Calculated properties

Q: What does rev-vdW-DF2//r²SCAN+rVV10 give for the reaction N(surface) + 3 HF(g) → 3 F(surface) + NH3(g) on initially clean GaN(10-10) with 4.1 nm⁻² of N replaced, each by 3 F (periodic surface cell, 0.99 nm² in area) (remark: not checked against measurements)?
A: The mean reaction energy between zero coverage and this coverage is -3.16 eV and the ΔEr averaged over the coverage interval starting at 3.0 nm⁻² and ending at this coverage is -2.72 eV.

Q: What does HSE06//r²SCAN+rVV10 give for the reaction I(g) → I(surface) on initially bare Si(111), with adatoms and rest atoms (2×2), after adsorbing 3.9 I per nm² (1.53 nm² cell) (remark: r2SCAN+rVV10 missed its lab check on metals; a rebuilt layer, which a real surface needn't reach)?
A: The mean reaction energy between zero coverage and this coverage is -2.93 eV.